DFT results

r²SCAN+rVV10 run on Si(110):H (1 H per top Si), etch step (*Si)(*SiH)2Si(OH) + H2O(g) → (*SiH)2Si(OH)2 + *SiH (H2O breaking the Si-Si back bond), lateral cell size: 1.25 nm² finished: ZPE correction to E_a (adsorbed state → TS) = -0.02 eV, change in zero-point energy from the separated reactants to the transition state = 0.05 eV, zero-point energy correction to the adsorption energy prior to reaction = 0.08 eV, ΔZPE of reaction, from isolated reactants to product = -0.01 eV
r²SCAN+rVV10 run on α-cristobalite SiO2(101) with 4.9 single Si-OH groups per nm², reaction O-Hf(C5H5)(NMe2)2* + MeOH → O-Hf(C5H5)(NMe2)(OMe)* + HNMe2 (co-reactant's ligand exchange; following O-H* + HfCp(NMe2)3 → O-Hf(C5H5)(NMe2)2* + HNMe2; the grafted Hf is bonded to one O of the surface), 1.63 nm² simulation cell (remark: the saddle covers only part of the step) finished: zero-point vibrational energy (ZPVE) correction to the barrier height, measured from the adsorbed state = -0.09 eV, ZPE correction to the apparent activation barrier, measured from the separated reactants = -0.01 eV